DFT results

Ru(0001)-p(2×2)-O (θ = 1/4, hcp sites), Hf atom (in C11H13Hf; bonded to 11 C, and to O of the surface) of reacted HfCp2Me2 (split into C11H13Hf (on O) and CH3 (on Ru)), at a coverage of 0.99/nm²; r2SCAN+rVV10 (remark: other products may be lower); min. Hf-C bond distance: 2.27 angstrom; d$_{max}$(Hf–C): 2.56 angstrom; bond length between adsorbate Hf and surface O: 2.08 angstrom; vertical offset Δz from the highest non-H atom of the pre-adsorption surface: 2.1 angstrom